Simulation summary

formula & space group & theory & result \\
\hline
Zn2MgSe3 & P3m1 & MACE-MPA-0 (machine-learned potential) & G_H 22.26 GPa; VRH-averaged elastic modulus E 58.57 GPa; elastic stiffness c11 85.47 GPa; elastic stiffness c12 41.19 GPa; elastic stiffness c13 31.29 GPa; elastic stiffness c33 97.84 GPa \\
Ge5C3 & P3m1 & PET-OMat-S (machine-learned potential) & G_H 53.96 GPa; VRH-averaged elastic modulus E 138.7 GPa; elastic stiffness c11 202.8 GPa; elastic stiffness c12 33.13 GPa; elastic stiffness c13 84.29 GPa; elastic stiffness c33 160.4 GPa \\
SnPtAlLi & F-43m & PET-MAD-S 1.6 (machine-learned potential) & G_H 12.03 GPa; VRH-averaged elastic modulus E 34.69 GPa; elastic stiffness c11 101.4 GPa; elastic stiffness c12 98.02 GPa; elastic stiffness c44 32.36 GPa; ν (Hill average) 0.442 \\
VTa4C5 & R-3m & SevenNet-l3i5 (machine-learned potential) & G_H 159.6 GPa; VRH-averaged elastic modulus E 410.4 GPa; elastic stiffness c11 529.2 GPa; elastic stiffness c12 205.8 GPa; elastic stiffness c13 235.0 GPa; elastic stiffness c33 465.3 GPa \\
Nb2TaSi3C6 & P3m1 & PET-MAD-S 1.6 (machine-learned potential) & G_H 114.3 GPa; VRH-averaged elastic modulus E 289.5 GPa; elastic stiffness c11 376.4 GPa; elastic stiffness c12 106.1 GPa; elastic stiffness c13 115.7 GPa; elastic stiffness c33 439.5 GPa \\
B2 RuTi & Pm-3m & SevenNet-l3i5 (machine-learned potential) & G_H 67.48 GPa; VRH-averaged elastic modulus E 185.1 GPa; elastic stiffness c11 352.9 GPa; elastic stiffness c12 184.4 GPa; elastic stiffness c44 58.15 GPa; ν (Hill average) 0.372 \\
Al2LaKGe2 & Pmm2 & PET-MAD-S 1.6 (machine-learned potential) & G_H 38.58 GPa; VRH-averaged elastic modulus E 94.06 GPa \\
Nb3CaBa2O9 & Cmmm & MACE-MPA-0 (machine-learned potential) & G_H 59.03 GPa; VRH-averaged elastic modulus E 158.2 GPa; ν (Hill average) 0.340; polycrystalline longitudinal sound velocity 6.440 km s⁻¹; S-wave velocity of the polycrystalline material 3.170 km s⁻¹; Debye temperature (elastic) 440.8 K \\
Ge7Sn & Pmn21 & GFN1-xTB (tight binding) & G_H 28.26 GPa; VRH-averaged elastic modulus E 74.41 GPa; ν (Hill average) 0.317; Vickers hardness predicted by an empirical model 4.267 GPa; polycrystalline longitudinal sound velocity 4.513 km s⁻¹; S-wave velocity of the polycrystalline material 2.338 km s⁻¹ \\
ZnSc2O4 & R3m & rigid-ion Morse (force field) & G_H 55.19 GPa; VRH-averaged elastic modulus E 149.2 GPa; elastic stiffness c11 276.9 GPa; elastic stiffness c12 205.1 GPa; elastic stiffness c13 91.11 GPa; elastic stiffness c33 226.1 GPa \\
Ga4InYN6 & Cm & GFN1-xTB (tight binding) & G_H 30.79 GPa; VRH-averaged elastic modulus E 83.16 GPa; ν (Hill average) 0.350; polycrystalline longitudinal sound velocity 4.640 km s⁻¹; S-wave velocity of the polycrystalline material 2.228 km s⁻¹; Debye temperature (elastic) 320.1 K \\
B2NP & P3m1 & MACE-MPA-0 (machine-learned potential) & G_H 91.62 GPa; VRH-averaged elastic modulus E 236.3 GPa; elastic stiffness c11 278.7 GPa; elastic stiffness c12 108.9 GPa; elastic stiffness c13 120.5 GPa; elastic stiffness c33 483.9 GPa \\